Simulation summary

[ωB97X-D3(BJ)] VCl4···(CH3)3CNH2 reactant complex on the gas-phase protonolysis pathway to V((CH3)3CNH)Cl3 + HCl, doublet state: entropy at 298 K and 1 bar relative to the separated reactants = -166.3 J/(mol K), total Hirshfeld charge on the first reactant's atoms = -0.23 e, net spin population on the first reactant's atoms = 1.00
[ωB97X-D3(BJ)] pre-reaction complex of the gas-phase protolysis Sn(CH3)3(OH) + H2O → Sn(CH3)2(OH)2 + CH4, in the singlet electronic state: entropy at 298 K and 1 bar relative to the separated reactants = -127.9 J/(mol K), total Hirshfeld charge on the first reactant's atoms = 0.05 e